Simulation summary

## Ag3Cd (space group No. 221), using the Ag3In cell parameters
HSE results
remark: without LO-TO splitting
highest Γ-point phonon frequency: 140 cm⁻¹

## α′-CoFe, -2.4% (110) biaxial strain
HISS results
remark: without LO-TO splitting
highest Γ-point phonon frequency: 322 cm⁻¹